Relaxed structures from a DFT study of an O vacancy near the interface of amorphous La2O3 on amorphous SiO2

They can include metastable forms and reference structures, such as a clean host or a free molecule. Learned potentials proposed many of the starting structures, and made any amorphous part.

A periodic cell (La36O123Si35), relaxed in r2SCAN:
194
Lattice="11 0 0 0 11 0 0 0 26.0342" pbc="T T T"
O 5.49 8.05 0.135
Si 1.416 3.607 0.222
O 1.367 5.2 0.236
O 1.02 8.137 0.161
La 1.2 0.496 0.364
O 7.294 10.307 0.546
Si 8.838 9.877 0.581
La 8.79 2.588 0.658
O 9.774 0.207 0.756
La 10.533 6.416 0.815
O 2.816 3.099 0.932
O 0.166 2.903 0.985
O 3.027 10.14 0.956
La 3.115 7.534 1.332
O 6.366 3.533 1.548
O 9.072 8.927 1.909
O 5.285 0.349 2.032
La 6.525 9.278 2.62
La 6.745 5.606 2.725
O 1.333 6.716 2.654
O 1.085 0.347 2.801
O 9.344 5.628 2.763
O 8.639 2.103 2.916
O 4.379 5.999 2.906
La 2.787 4.372 3.204
O 4.163 8.806 3.191
La 3.28 10.954 3.252
La 6.347 1.915 3.448
La 9.888 10.996 3.379
O 3.704 2.391 4.153
O 6.649 7.521 4.24
La 10.782 7.263 4.274
O 7.51 10.531 4.272
La 9.582 3.879 4.394
O 6.942 4.241 4.456
O 0.983 4.052 4.68
La 4.153 7.372 5.002
O 10.389 1.627 5.071
O 10.092 9.312 5.201
La 1.631 1.883 5.511
O 3.609 5.139 5.581
O 2.709 10.735 5.707
O 6.481 1.801 5.774
O 9.923 5.776 5.848
O 1.658 7.507 5.817
La 7.68 8.639 6.071
La 5.38 3.733 6.252
La 8.541 1.017 6.429
La 1.474 5.314 6.796
O 5.345 8.25 6.912
La 1.138 9.586 6.886
O 1.633 2.907 7.574
O 8.828 3.076 7.583
O 7.41 10.44 7.68
La 4.906 10.451 7.821
O 10.579 0.253 7.912
La 8.789 5.629 7.984
O 6.261 4.928 8.12
O 8.743 7.928 8.059
O 5.028 1.996 8.302
O 2.739 9.669 8.516
O 10.97 5.274 8.653
O 2.941 5.463 8.813
La 10.676 2.638 9.059
La 4.861 6.852 9.071
La 7.07 2.842 9.268
La 3.226 2.989 9.334
La 9.291 9.859 9.29
O 5.186 9.206 9.807
O 8.928 1.375 10.116
O 8.502 4.519 10.178
La 1.185 6.027 10.489
O 0.19 8.687 10.633
O 1.168 3.64 10.674
O 2.55 1.184 10.76
La 2.66 9.759 10.808
O 3.206 7.283 11.122
O 6.121 6.631 11.15
O 4.171 3.791 11.498
O 8.471 9.849 11.522
O 6.519 2.362 11.582
La 6.33 8.901 11.765
La 8.03 5.359 12.168
La 8.55 1.174 12.317
Si 5.378 3.155 12.401
O 4.71 10.514 12.435
La 1.998 2.542 12.502
O 10.625 6.232 12.648
La 4.259 6.1 12.786
La 10.285 8.759 12.751
O 0.051 1.441 13.087
O 1.928 5.046 13.125
O 1.565 9.726 13.106
O 5.992 4.424 13.184
O 8.863 3.385 13.299
O 4.578 2.072 13.368
O 8.174 7.604 13.411
Si 4.701 0.466 13.711
Si 0.575 5.61 13.811
O 5.669 7.696 13.938
O 9.515 10.697 14.095
Si 10.63 0.775 14.521
O 3.334 0.231 14.555
O 6.101 0.297 14.564
Si 7.12 7.738 14.647
Si 2.075 10.192 14.552
O 10.801 4.49 14.708
Si 9.496 3.5 14.772
O 0.982 6.845 14.852
O 0.884 0.05 15.291
O 9.98 2.05 15.348
O 3.529 6.277 15.384
O 2.575 8.863 15.361
O 7.339 9.141 15.447
O 8.337 4.109 15.746
O 7.419 6.578 15.747
Si 2.263 7.327 15.717
Si 6.675 10.53 15.896
O 5.688 4.7 16.166
Si 7.266 5.123 16.413
Si 4.257 5.328 16.559
O 7.753 0.442 16.688
O 3.162 4.18 16.891
O 5.407 10.275 16.872
O 2.108 7.269 17.327
O 0.993 2.759 17.663
O 4.5 6.333 17.802
O 7.605 5.153 18.009
Si 8.252 1.144 18.056
O 9.866 1.291 18.107
Si 2.383 3.449 18.117
O 7.556 2.592 18.249
Si 3.367 7.359 18.368
Si 5.187 9.855 18.416
O 3.943 8.841 18.487
O 3.405 2.346 18.698
Si 10.765 2.5 18.703
O 9.8 3.805 18.843
Si 8.178 3.938 18.926
O 6.555 9.137 18.96
O 1.881 4.539 19.214
O 4.814 0.169 19.284
O 7.837 0.318 19.369
Si 3.772 1.261 19.846
O 2.921 6.842 19.801
Si 7.632 9.847 19.96
O 0.376 2.141 20.168
O 9.1 9.173 20.157
O 2.423 0.494 20.322
Si 2.455 5.429 20.428
O 7.747 4.088 20.473
O 3.678 4.605 21.021
O 0.448 8.242 21.049
Si 1.072 0.991 21.085
O 4.441 2.084 21.075
O 10.989 10.806 21.206
Si 10.294 9.354 21.263
O 6.874 9.926 21.369
O 1.437 5.887 21.604
Si 4.37 3.468 21.923
Si 7.363 3.753 22.01
Si 1.408 7.445 22.082
O 2.938 8.054 22.108
O 5.797 4.131 22.266
O 7.53 2.206 22.428
O 1.554 1.584 22.51
O 9.625 9.134 22.709
Si 6.551 9.763 22.913
O 8.203 4.695 23.019
O 4.94 9.546 23.127
O 3.468 3.281 23.265
Si 3.945 8.266 23.34
O 0.887 7.619 23.602
O 7.286 8.48 23.569
Si 6.53 1.661 23.699
O 4.867 7.004 23.709
O 7.002 0.033 23.776
Si 2.406 2.13 23.784
Si 8.872 8.378 23.9
O 9.199 6.808 24.085
Si 8.32 5.473 24.423
O 0.903 10.201 24.51
O 1.339 2.904 24.749
O 3.06 8.626 24.66
Si 1.371 8.717 24.738
O 3.181 1.114 24.761
O 6.857 5.897 25.032
O 7.158 2.333 25.078
Si 5.453 6.724 25.226
O 9.28 8.999 25.318
O 9.102 4.762 25.627
La 4.979 3.416 25.786
La 4.888 10.586 25.775
O 4.462 5.684 25.959

A periodic cell (La36O123Si35, charge +2), relaxed in HSE06:
194
Lattice="11 0 0 0 11 0 0 0 26.0342" pbc="T T T"
Si 1.231 3.604 0.068
O 0.977 8.15 0.145
O 5.389 8.132 0.211
La 1.069 0.487 0.379
O 7.192 10.556 0.441
Si 8.715 10.071 0.545
La 8.611 2.628 0.647
O 9.661 0.37 0.817
O 10.97 2.872 0.768
La 10.49 6.406 0.808
O 2.603 3.26 0.923
O 2.945 10.162 0.989
La 3.029 7.602 1.431
O 6.219 3.577 1.506
O 8.866 9.047 1.803
O 5.204 0.34 2.12
O 1.23 6.595 2.55
O 0.967 0.335 2.72
O 9.256 5.614 2.714
La 6.473 9.341 2.659
O 8.524 2.214 2.825
La 6.712 5.657 2.788
O 4.322 6.006 2.871
La 2.738 4.388 3.322
O 4.079 8.827 3.261
La 3.154 10.969 3.29
La 9.799 0.02 3.39
La 6.272 1.942 3.491
O 3.541 2.34 4.12
O 6.595 7.572 4.224
La 10.819 7.208 4.348
O 7.479 10.594 4.251
La 9.488 3.934 4.403
O 6.884 4.273 4.461
O 0.911 4.128 4.758
O 10.245 1.682 5.027
La 4.196 7.383 5.046
O 10.041 9.245 5.103
La 1.488 1.895 5.555
O 3.649 5.13 5.589
O 2.456 10.761 5.631
O 6.474 1.863 5.755
O 9.727 5.835 5.822
O 1.665 7.469 5.84
La 7.736 8.634 6.083
La 5.432 3.786 6.358
La 8.497 1.079 6.494
La 1.564 5.292 6.879
O 5.366 8.268 6.919
La 1.139 9.559 6.953
O 1.642 2.889 7.6
O 8.816 3.104 7.647
O 7.439 10.413 7.656
O 10.589 0.277 7.859
La 5 10.389 7.937
La 8.833 5.677 8.046
O 6.334 4.994 8.146
O 8.828 7.972 8.054
O 5.125 2.06 8.339
O 2.78 9.71 8.517
O 0.022 5.268 8.667
O 3.005 5.378 8.828
La 10.688 2.646 9.073
La 4.894 6.81 9.149
La 9.33 9.889 9.306
La 3.246 2.883 9.36
La 7.109 2.916 9.367
O 5.243 9.145 9.831
O 8.956 1.392 10.125
O 8.527 4.583 10.243
La 1.258 5.92 10.538
O 0.227 8.836 10.626
O 1.201 3.587 10.683
O 2.58 1.134 10.795
La 2.631 9.731 10.828
O 3.223 7.217 11.111
O 6.131 6.61 11.204
O 4.207 3.736 11.496
O 8.485 9.849 11.515
O 6.554 2.318 11.634
La 6.371 8.887 11.804
La 8.05 5.355 12.239
La 8.594 1.156 12.329
Si 5.396 3.111 12.426
O 4.742 10.477 12.437
La 2.034 2.51 12.52
O 10.683 6.245 12.666
La 10.316 8.766 12.738
La 4.304 6.077 12.802
O 0.107 1.407 13.094
O 1.96 5.024 13.111
O 1.605 9.641 13.149
O 5.999 4.391 13.197
O 8.895 3.356 13.308
O 4.582 2.03 13.385
O 8.207 7.613 13.41
Si 4.729 0.422 13.713
Si 0.619 5.588 13.82
O 5.712 7.676 13.954
O 9.566 10.671 14.087
O 6.152 0.272 14.539
Si 10.685 0.739 14.521
O 3.384 0.148 14.574
Si 2.114 10.126 14.588
O 10.846 4.448 14.688
Si 7.164 7.73 14.655
Si 9.551 3.457 14.767
O 1.028 6.773 14.904
O 0.93 0.014 15.301
O 10.035 2.013 15.346
O 3.576 6.222 15.404
O 2.584 8.806 15.433
O 7.379 9.124 15.471
O 7.477 6.538 15.717
O 8.402 4.063 15.759
Si 2.301 7.26 15.762
Si 6.705 10.52 15.881
O 5.75 4.649 16.157
Si 7.322 5.089 16.38
Si 4.326 5.283 16.561
O 7.748 0.444 16.716
O 5.406 10.266 16.817
O 3.23 4.157 16.963
O 2.178 7.155 17.377
O 1.01 2.861 17.785
O 4.611 6.286 17.793
O 7.669 5.128 17.98
Si 8.28 1.113 18.081
O 9.887 1.31 18.109
Si 2.499 3.354 18.159
Si 5.245 9.768 18.333
O 7.58 2.554 18.36
Si 3.462 7.275 18.371
O 3.435 2.082 18.484
O 4.004 8.767 18.458
Si 10.791 2.471 18.78
O 6.652 9.056 18.771
Si 8.215 3.936 18.911
O 9.822 3.768 18.999
O 4.896 0.03 19.293
O 7.905 0.233 19.38
O 2.29 4.272 19.487
Si 3.763 1.085 19.702
O 3.102 6.745 19.827
Si 7.694 9.707 19.828
O 9.158 9.046 20.038
O 2.43 0.338 20.217
O 0.382 1.997 20.219
O 7.703 4.219 20.451
Si 2.773 5.364 20.559
O 4.351 2.02 20.906
Si 1.118 0.812 21.055
O 0.375 7.988 21.057
O 4.13 4.719 21.221
Si 10.293 9.183 21.204
O 6.873 9.641 21.211
O 0.071 10.598 21.186
O 1.688 5.776 21.695
Si 4.419 3.286 21.86
Si 7.612 3.945 21.994
Si 1.422 7.339 22.108
O 2.884 8.078 22.068
O 6.032 3.278 22.397
O 1.685 1.374 22.469
O 9.503 9.048 22.601
O 8.251 2.591 22.655
Si 6.343 9.988 22.65
O 6.471 0.582 22.918
O 7.837 5.184 22.947
O 4.777 9.702 22.915
O 3.565 3.109 23.203
Si 3.889 8.383 23.27
Si 6.886 2.032 23.37
O 0.876 7.592 23.605
O 4.928 7.218 23.681
O 7.166 9.153 23.746
Si 2.462 1.983 23.752
Si 8.711 8.681 23.931
O 8.79 7.115 24.321
Si 8.05 5.689 24.498
O 0.909 10.214 24.495
O 3.039 8.685 24.616
O 1.371 2.753 24.665
Si 1.349 8.721 24.727
O 3.356 1.118 24.763
O 6.642 2.358 24.882
O 6.578 5.893 25.169
O 9.294 9.409 25.215
Si 5.253 6.863 25.256
O 8.888 4.794 25.497
O 1.058 5.158 25.896
O 4.132 5.886 25.86
La 4.81 10.588 25.894
La 4.718 3.647 25.956

A periodic cell (La36O123Si35, charge +1, net moment 1 μB), relaxed in HSE06:
194
Lattice="11 0 0 0 11 0 0 0 26.0342" pbc="T T T"
Si 1.35 3.6 0.12
O 5.456 8.113 0.147
O 0.993 8.127 0.18
La 1.137 0.498 0.366
O 7.236 10.504 0.45
Si 8.76 10.017 0.553
La 8.726 2.628 0.671
O 9.73 0.309 0.784
La 10.561 6.35 0.804
O 0.089 2.932 0.893
O 2.748 3.222 0.905
O 2.989 10.154 0.964
La 3.096 7.569 1.385
O 6.282 3.573 1.522
O 8.908 9.056 1.867
O 5.255 0.331 2.098
O 1.319 6.577 2.571
O 1.024 0.347 2.735
La 6.515 9.341 2.651
La 6.749 5.646 2.764
O 9.328 5.622 2.757
O 8.579 2.164 2.863
O 4.377 6.012 2.906
O 4.119 8.811 3.223
La 2.797 4.375 3.264
La 3.212 10.951 3.26
La 9.855 -0.001 3.384
La 6.298 1.957 3.451
O 3.619 2.34 4.111
O 6.631 7.564 4.222
La 10.846 7.197 4.309
O 7.523 10.55 4.294
La 9.551 3.904 4.398
O 6.93 4.278 4.454
O 0.969 4.084 4.709
O 10.307 1.651 5.047
La 4.204 7.37 5.019
O 10.108 9.239 5.111
La 1.561 1.884 5.506
O 3.658 5.124 5.584
O 2.53 10.739 5.626
O 6.491 1.86 5.728
O 9.871 5.782 5.839
O 1.688 7.465 5.824
La 7.731 8.644 6.062
La 5.442 3.781 6.317
La 8.498 1.063 6.453
La 1.548 5.283 6.833
O 5.373 8.267 6.908
La 1.141 9.555 6.904
O 1.661 2.875 7.567
O 8.825 3.091 7.626
O 7.435 10.42 7.65
O 10.588 0.259 7.877
La 4.981 10.383 7.908
La 8.85 5.666 8.017
O 8.831 7.96 8.029
O 6.33 4.992 8.12
O 5.122 2.057 8.315
O 2.768 9.69 8.502
O 0.023 5.252 8.65
O 2.996 5.383 8.817
La 10.705 2.603 9.026
La 4.886 6.809 9.127
La 3.25 2.896 9.332
La 7.113 2.918 9.331
La 9.315 9.881 9.288
O 5.229 9.149 9.816
O 8.959 1.401 10.112
O 8.499 4.607 10.217
La 1.245 5.908 10.512
O 0.201 8.834 10.618
O 1.195 3.575 10.653
O 2.571 1.133 10.761
La 2.607 9.727 10.801
O 3.201 7.224 11.11
O 6.107 6.62 11.191
O 4.188 3.751 11.477
O 8.461 9.856 11.504
O 6.542 2.341 11.603
La 6.346 8.895 11.794
La 8.028 5.368 12.219
La 8.585 1.179 12.306
Si 5.383 3.127 12.4
O 4.716 10.477 12.439
La 2.026 2.505 12.492
O 10.653 6.246 12.629
La 10.287 8.774 12.726
La 4.278 6.085 12.798
O 0.082 1.452 13.094
O 1.923 5.014 13.1
O 1.553 9.698 13.113
O 5.978 4.404 13.181
O 8.859 3.377 13.301
O 4.575 2.042 13.355
O 8.187 7.613 13.413
Si 4.695 0.437 13.705
Si 0.583 5.601 13.796
O 5.691 7.677 13.942
O 9.538 10.703 14.059
O 3.322 0.21 14.537
Si 10.647 0.774 14.513
O 6.083 0.276 14.57
Si 2.068 10.169 14.553
O 10.79 4.494 14.688
Si 7.138 7.737 14.655
Si 9.501 3.492 14.767
O 1.003 6.817 14.843
O 0.884 0.034 15.291
O 9.99 2.044 15.338
O 3.54 6.263 15.398
O 2.571 8.844 15.363
O 7.35 9.142 15.45
O 8.344 4.098 15.746
O 7.443 6.569 15.742
Si 2.266 7.308 15.718
Si 6.67 10.524 15.897
O 5.701 4.709 16.191
Si 7.284 5.12 16.414
Si 4.262 5.32 16.577
O 7.734 0.466 16.673
O 3.167 4.173 16.913
O 5.415 10.243 16.878
O 2.097 7.248 17.325
O 0.984 2.77 17.702
O 4.484 6.317 17.827
Si 8.248 1.147 18.043
O 7.641 5.152 18.006
O 9.858 1.298 18.104
Si 2.404 3.409 18.124
O 7.561 2.591 18.29
Si 3.343 7.339 18.373
Si 5.182 9.81 18.409
O 3.927 8.817 18.489
O 3.417 2.259 18.619
Si 10.763 2.48 18.738
O 9.805 3.783 18.92
Si 8.187 3.944 18.938
O 6.542 9.081 18.958
O 4.833 0.119 19.292
O 7.833 0.279 19.326
O 1.975 4.434 19.307
Si 3.758 1.202 19.791
O 2.873 6.824 19.798
Si 7.63 9.812 19.916
O 9.089 9.134 20.116
O 0.367 2.068 20.193
O 2.416 0.427 20.256
O 7.711 4.146 20.474
Si 2.499 5.412 20.467
O 4.378 2.064 21.021
Si 1.09 0.903 21.065
O 3.799 4.697 21.078
O 0.351 8.116 21.074
Si 10.259 9.29 21.244
O 0.022 10.707 21.195
O 6.896 9.94 21.337
O 1.451 5.813 21.64
Si 4.368 3.434 21.875
Si 7.425 3.789 22.014
Si 1.337 7.369 22.113
O 2.849 8.002 22.104
O 5.844 3.835 22.346
O 7.913 2.284 22.4
O 1.636 1.454 22.489
O 9.531 9.143 22.671
Si 6.375 9.879 22.819
O 8.117 4.836 23.017
O 4.796 9.566 22.97
O 3.501 3.215 23.231
Si 3.871 8.269 23.3
O 6.495 0.321 23.541
O 0.823 7.6 23.626
O 4.873 7.073 23.688
O 7.182 8.783 23.68
Si 7.561 1.536 23.809
Si 2.472 2.034 23.752
Si 8.767 8.523 23.924
O 8.995 6.948 24.173
Si 8.203 5.558 24.456
O 0.918 10.193 24.531
O 3.026 8.603 24.646
O 3.384 1.128 24.719
O 1.368 2.719 24.733
Si 1.343 8.696 24.755
O 6.897 2.459 24.941
O 6.722 5.893 25.072
Si 5.368 6.803 25.232
O 9.258 9.202 25.277
O 8.993 4.797 25.613
La 4.882 3.578 25.833
La 4.854 10.573 25.838
O 1.221 5.163 25.946
O 4.322 5.808 25.944

A periodic cell (La36O123Si35), relaxed in HSE06:
194
Lattice="11 0 0 0 11 0 0 0 26.0342" pbc="T T T"
Si 1.33 3.597 0.131
O 5.476 8.152 0.139
O 1.025 8.152 0.179
La 1.178 0.505 0.371
La 8.74 2.549 0.543
O 7.301 10.451 0.539
Si 8.822 9.946 0.599
La 10.536 6.408 0.781
O 9.818 0.208 0.85
O 0.087 2.886 0.89
O 2.733 3.226 0.908
O 3.03 10.182 0.976
La 3.117 7.621 1.376
O 6.192 3.632 1.585
O 8.964 8.978 1.917
O 5.301 0.351 2.088
O 1.343 6.633 2.575
La 6.764 5.66 2.743
La 6.547 9.346 2.67
O 1.078 0.397 2.805
O 8.593 2.137 2.819
O 9.361 5.682 2.758
O 4.398 6.051 2.923
La 2.835 4.393 3.207
O 4.162 8.84 3.234
La 3.27 10.975 3.257
La 9.89 0.011 3.378
La 6.327 2.005 3.401
O 3.66 2.377 4.104
O 6.647 7.562 4.245
La 9.592 3.899 4.31
La 10.847 7.212 4.275
O 7.566 10.517 4.344
O 6.982 4.293 4.447
O 1.006 4.074 4.649
O 10.319 1.667 5.05
La 4.206 7.376 5.012
O 10.162 9.254 5.138
La 1.593 1.889 5.444
O 3.667 5.136 5.586
O 6.494 1.864 5.702
O 2.607 10.753 5.657
O 9.94 5.743 5.827
O 1.702 7.472 5.817
La 7.735 8.643 6.061
La 5.451 3.783 6.277
La 8.482 1.055 6.416
La 1.534 5.28 6.786
O 5.377 8.254 6.928
La 1.152 9.565 6.864
O 1.67 2.867 7.527
O 8.818 3.066 7.64
O 7.433 10.421 7.654
O 10.59 0.251 7.893
La 4.962 10.378 7.889
La 8.861 5.642 7.978
O 8.831 7.938 8.027
O 6.32 4.981 8.107
O 5.122 2.044 8.303
O 2.765 9.649 8.5
O 0.023 5.241 8.629
O 2.99 5.381 8.811
La 10.717 2.557 8.983
La 4.884 6.805 9.098
La 3.251 2.903 9.294
La 7.111 2.912 9.313
La 9.308 9.87 9.274
O 5.219 9.149 9.816
O 8.972 1.396 10.117
O 8.478 4.62 10.203
La 1.236 5.894 10.482
O 1.194 3.562 10.628
O 0.194 8.818 10.62
O 2.569 1.121 10.725
La 2.603 9.709 10.784
O 3.189 7.217 11.111
O 6.094 6.615 11.186
O 4.186 3.732 11.463
O 8.453 9.844 11.499
O 6.542 2.328 11.595
La 6.336 8.885 11.784
La 8.02 5.361 12.203
La 8.588 1.174 12.293
Si 5.38 3.113 12.389
O 4.708 10.463 12.447
La 2.027 2.487 12.455
O 10.651 6.234 12.619
La 10.282 8.764 12.715
La 4.271 6.073 12.782
O 0.083 1.451 13.092
O 1.917 4.992 13.097
O 1.544 9.7 13.107
O 5.97 4.391 13.17
O 4.575 2.028 13.348
O 8.849 3.373 13.301
O 8.186 7.595 13.417
Si 4.687 0.426 13.71
Si 0.579 5.588 13.786
O 5.689 7.657 13.942
O 9.537 10.699 14.05
O 3.311 0.207 14.539
Si 10.643 0.772 14.508
Si 2.058 10.165 14.547
O 6.063 0.259 14.588
O 10.777 4.496 14.688
Si 7.135 7.719 14.655
Si 9.491 3.489 14.767
O 1.003 6.808 14.83
O 0.875 0.026 15.29
O 9.986 2.042 15.333
O 3.536 6.255 15.393
O 2.566 8.837 15.352
O 7.348 9.128 15.445
Si 2.263 7.301 15.709
O 8.336 4.092 15.751
O 7.439 6.56 15.754
Si 6.677 10.512 15.904
O 5.694 4.703 16.194
Si 7.278 5.11 16.43
O 7.755 0.466 16.642
Si 4.256 5.318 16.578
O 3.159 4.173 16.916
O 5.455 10.226 16.921
O 2.092 7.248 17.315
O 0.973 2.772 17.696
O 4.477 6.322 17.821
Si 8.252 1.139 18.025
O 7.622 5.133 18.023
O 9.86 1.293 18.1
Si 2.386 3.419 18.129
O 7.556 2.578 18.274
Si 3.335 7.342 18.369
O 3.916 8.821 18.485
Si 5.181 9.807 18.451
O 3.398 2.277 18.643
Si 10.754 2.483 18.738
O 9.788 3.779 18.915
Si 8.167 3.921 18.963
O 6.505 9.07 19.063
O 4.81 0.129 19.3
O 7.824 0.255 19.284
O 1.932 4.462 19.285
Si 3.741 1.212 19.811
O 2.863 6.828 19.792
Si 7.62 9.834 19.973
O 0.364 2.081 20.191
O 9.073 9.14 20.163
O 2.398 0.434 20.263
O 7.699 4.088 20.496
Si 2.469 5.418 20.46
O 4.367 2.066 21.038
Si 1.075 0.918 21.076
O 3.751 4.676 21.06
O 0.362 8.149 21.084
O 0.002 10.73 21.204
Si 10.255 9.307 21.279
O 6.937 10.061 21.398
O 1.433 5.834 21.635
Si 4.355 3.443 21.884
Si 7.395 3.716 22.049
Si 1.347 7.391 22.118
O 2.863 8.01 22.102
O 5.809 3.903 22.332
O 7.805 2.222 22.44
O 1.627 1.474 22.49
O 9.563 9.142 22.716
Si 6.399 9.949 22.88
O 8.104 4.78 23.036
O 4.818 9.581 22.953
O 3.488 3.226 23.24
Si 3.893 8.296 23.293
O 0.841 7.611 23.634
O 6.485 0.327 23.686
O 4.883 7.092 23.686
O 7.196 8.788 23.682
Si 2.459 2.046 23.761
Si 8.768 8.498 23.939
Si 7.717 1.505 23.977
O 8.985 6.912 24.123
Si 8.189 5.532 24.453
O 0.922 10.209 24.531
O 3.042 8.633 24.636
O 3.351 1.127 24.73
O 1.358 2.748 24.729
Si 1.363 8.718 24.75
O 6.769 2.491 24.966
O 6.717 5.903 25.082
Si 5.374 6.835 25.234
O 9.277 9.08 25.338
O 8.977 4.804 25.637
La 4.898 3.609 25.789
La 4.933 10.636 25.83
O 1.179 5.163 25.987
O 4.312 5.864 25.956
